- MoO2Cl2 on a GaN(0001) slab with NH2 on three out of four top Ga atoms and NH3 on the others, coverage 0.95 per nm², intact: r2SCAN+rVV10 (remark: not checked against measurements; the slab has an unscreened polarization field) adsorption energy (negative if bound) -0.68 eV
- CO2 on Rh(211) with 15.0 preadsorbed O atoms per nm², 1.07 nm² cell: rev-vdW-DF2 (remark: this method missed its lab check on clean surfaces; the surface itself rearranges; the search may have missed a lower arrangement of the layer) adsorption energy (negative if bound) -0.23 eV
- TiBr4 adsorbed on bare Ge(100), with buckled dimers (p(2×2)), coverage 0.78 per nm², intact: HSE06-D3//r2SCAN+rVV10 (remark: the same calculation in r2SCAN+rVV10 missed its lab check) adsorption energy (negative if bound) -1.83 eV
- RuCp2 adsorbed on Si(110), with one H on each top Si atom, coverage 0.80 per nm², intact: rev-vdW-DF2//r2SCAN+rVV10 (remark: not checked against measurements) adsorption energy (negative if bound) -0.38 eV
- adsorbed CO2 on Al-terminated RuAl(100): r2SCAN+rVV10//rev-vdW-DF2 (remark: the same calculation in rev-vdW-DF2 missed its lab check) adsorption energy (negative if bound) -1.78 eV, formation energy (against H2O(g), CH4(g) and H2(g)) 0.54 eV
- octafluorocyclobutane adsorbed on β-Si3N4(0001) with 6.0 OH and 6.0 NH per nm², coverage 0.67 per nm², intact: ωB97M-V//r2SCAN+rVV10 (remark: not checked against measurements; the surface is metastable, as it has a lower form) adsorption energy (negative if bound) -0.54 eV
- AlMe2Cl adsorbed on TiN(111), with a full layer of NH in the places of the next N, coverage 1.08 per nm², intact: RPA@PBEsol//r2SCAN+rVV10 (remark: not checked against measurements; an idealized termination; counts from the monomer, though the vapour can be largely dimers; a bond of the surface opens) adsorption energy (negative if bound) -1.24 eV
- H2O on an a-SiO2 slab with a surface density of 4.1 F per nm², coverage 0.69 per nm², intact: r2SCAN+rVV10 (remark: not checked against measurements; one small patch, and a learned potential made the glass; the surface is metastable, as it has a lower form) adsorption energy (negative if bound) -0.38 eV